DFT results

r²SCAN predicts that Cs2SnBrCl3I2 [Fmm2] has a Cs2SnBr4I2–Cs2SnCl4I2 mixing energy (I4/mmm endmembers as reference) of 2.135 meV per atom.

HSE gives a neutral tellurium-on-zinc antisite defect (site 4 of 5) in CdZn5S4Te2 [P3m1] (36-atom supercell, referenced to the pure elements) (remark: doubtful: it includes the strain energy of another functional's geometry) a defect formation energy of 3.39 eV.

r²SCAN predicts that a neutral vacancy on the zinc sublattice in BeZnS2 [Pna2_1] (supercell of 32 atoms) has an average nearest-neighbor outward relaxation at the defect site of 0.010 angstrom and a maximum change in position of a host atom of 0.068 angstrom.

r²SCAN predicts that the (1 0 0) surface of Ba2CdAsBi [Cmc2_1] (4.7 Å thick film) has a surface energy γ of 0.56 J/m^2.

HSE predicts that the (100) surface of Au2Ag3Cu2 [Cmmm] (10.2 Å film) has a theoretical energy band gap of 0.00 eV.

MACE-MPA-0 (machine-learned potential) gives Zr2TiPt2NiGe3 [Imm2] a VRH shear modulus G of 58.81 GPa, a Hill-averaged Young's modulus of 156.6 GPa, a max. Γ phonon freq. (computed cell) of 248.6 cm^-1, a Ti3Pt2NiGe3–Zr3Pt2NiGe3 mixing energy (Imm2 endmembers as reference) of 11.11 meV per atom, a ν (Hill average) of 0.332 and a longitudinal wave velocity of the polycrystalline aggregate of 5.095 km/s.

PBEsol+D3 predicts that the (0 1 0) surface of AgInSe2 [Pna2_1] (17.1 Å thick film) (remark: doubtful: it includes the strain energy of another functional's geometry) has a surface energy γ of 0.51 J/m^2.

HSE predicts that a neutral vacancy on the antimony sublattice (site 1 of 4) in Al3PSb2 [Pm] (48-atom supercell, referenced to the pure elements) (remark: doubtful: it includes the strain energy of another functional's geometry) has a defect formation energy of 3.40 eV.

GGA-PBEsol predicts that a neutral phosphorus-on-indium antisite defect (next to 1 P and 4 Sb) in In2PSb [P-1] (supercell of 36 atoms) has a N(E) within ~0.4 eV of E_F of 0.319 states/eV per atom.

SevenNet-l3i5 (machine-learned potential) predicts that a neutral vacancy on the oxygen sublattice (next to 2 Ru) in Ba2TiRuO6 [P4/mmm] (40-atom supercell, referenced to the pure elements) has a defect formation energy of 3.44 eV.

HSEsol predicts that silicon at the carbon position in Ta2CN [P-6m2] (1 out of 8) has a N(E) within ~0.4 eV of E_F of 0.432 states/eV per atom.

r²SCAN gives zirconium at the tantalum position (site 2 of 3) in TiTa5C3 [R3] (1 out of 20) a N(E) within ~0.4 eV of E_F of 0.489 states/eV per atom.

LDA gives the (110) surface of MgSn2 [C2/m] (6.1 Å film) a WF of 4.05 eV.

r²SCAN predicts that Mg3ZnCd2Se3Te3 [Cm] has a VRH shear modulus G of 17.04 GPa, a Hill-averaged Young's modulus of 45.46 GPa, a max. Γ phonon freq. (computed cell) of 262.6 cm^-1, a ν (Hill average) of 0.334, a longitudinal wave velocity of the polycrystalline aggregate of 3.853 km/s and a S-wave velocity of the polycrystalline material of 1.925 km/s.

vdW-DF2 predicts that the (10-10) surface of La2Cu3Al [P63/mmc] (9.6 Å film) (remark: doubtful: it includes the strain energy of another functional's geometry) has a surface energy γ of 0.90 J/m^2.

r²SCAN predicts that BeZnTeS [Cm] (remark: doubtful: it includes the strain energy of another functional's geometry) has a BeZnTe2–BeZnS2 mixing energy (R3m endmembers as reference) of 67.48 meV per atom.

HSE06+D3 predicts that a sheet of PbZnSeTe [P3m1] (2-layer) (remark: doubtful) has an electron affinity (EA) of 4.60 eV.

GGA-PBEsol gives neutral interstitial carbon in Pd5CuSe8 [I-4m2] (28-atom supercell, referenced to the pure elements) a defect formation energy of 3.28 eV.

r2SCAN+rVV10 predicts that tin at the arsenic position in In2Al2P3As [Fmm2] (1 out of 4) has a total magnetization of the cell of 0.926 μ_B and a maximum local spin moment of 0.145 μ_B.

GGA-PBEsol gives a neutral vacancy on the palladium sublattice in SrPdIn [P-6m2] (supercell of 36 atoms) a N(E) within ~0.4 eV of E_F of 0.647 states/eV per atom.

SCAN+rVV10 predicts that the (10-10) surface of CsH [P6_3/mmc] (7.4 Å thick film) (remark: doubtful: it includes the strain energy of another functional's geometry) has a surface energy γ of 0.23 J/m^2.

LDA predicts that Pd substituting for Ir in PuIr3B2 [P6/mmm] (1 in 18) (remark: doubtful: it includes the strain energy of another functional's geometry) has a substitutional energy of 0.57 eV.

r2SCAN+D3(BJ) gives a sheet of TaMoReSe6 [Cm] (1-layer slab) a cleavage energy of 0.45 J/m^2.

HISS predicts that the (10-11) surface of Ir2Cu3 [R-3m] (9.2 Å thick film) has a theoretical energy band gap of 0.00 eV.

LDA gives LaAgOSe [P4/nmm] a c13 of 61.06 GPa, a c33 of 94.72 GPa, a c44 of 39.52 GPa, a ν (Hill average) of 0.292, a longitudinal wave velocity of the polycrystalline aggregate of 4.313 km/s and a S-wave velocity of the polycrystalline material of 2.337 km/s.

BEEF-vdW predicts that indium at the vanadium position in V4PS8 [F-43m] (1 out of 8) has a N(E) within ~0.4 eV of E_F of 0.531 states/eV per atom, a spin polarisation near the Fermi level of -3.35 % and a maximum local spin moment of 0.507 μ_B.

HSE gives fluorine at the oxygen position (site 3 of 4) in K2CdP2O7 [C2/c] (1 out of 14) (remark: doubtful: it includes the strain energy of another functional's geometry) a substitutional energy of 1.84 eV.

SevenNet-l3i5 (machine-learned potential) predicts that Ca5Mg [P4/mmm] (remark: doubtful: it relaxed to a cell whose proportions differ from the given one's by over 8%; without LO-TO splitting) has a maximum zone-center phonon frequency (no LO-TO splitting) of 182 cm^-1.

PBEsol+DMFT predicts that the (1 0 0) surface of Fe4CoPt3 [I4/mmm] (3.8 Å thick film) has a theoretical energy band gap of 0.00 eV.

rVV10 predicts that ScGeSe3 [Cmc2_1] has a volume per atom of 24.8 A^3/atom.

GW (G₀W₀@PBEsol) predicts that B2CS [I-42d] has a theoretical energy band gap of 1.97 eV.

MS2 gives In4B4P2Sb3As3 [Fmm2] a N(E) within ~0.4 eV of E_F of 0.067 states/eV per atom.